Computed values

According to rev-vdW-DF2//r2SCAN+rVV10, the reaction Si-H* + AlMe3 → Si-Me* + AlHMe2 (ligand's swap with surface hydrogen) on Si(100)-(2×1), with one H on each dimer atom (1.18 nm² cell) (remark: not checked against measurements) has an adsorption energy before reaction (negative if bound) of -0.50 eV, a reaction energy (from the separated reactants to the separated products) of 0.01 eV, a reaction energy (from the separated reactants to the separated products, at the best site found) of -0.04 eV, a reaction energy (from the separated reactants to the adsorbed products, before desorption) of -0.51 eV and a desorption energy of the gaseous product of 0.53 eV.
According to ωB97M-V//r2SCAN+rVV10, the reaction O-H* + WF6 → O-WF5* + HF (first ligand exchange) on a-Al2O3 with 7.2 OH/nm² (slab model with a 1.11 nm² lateral cell) (remark: not checked against measurements; one patch of a glass that a learned potential made; other bonds change too) has an adsorption energy before reaction (negative if bound) of -1.42 eV, a reaction energy (from the separated reactants to the separated products) of -0.93 eV, a reaction energy (from the separated reactants to the adsorbed products, before desorption) of -1.46 eV and a desorption energy of the gaseous product of 0.53 eV.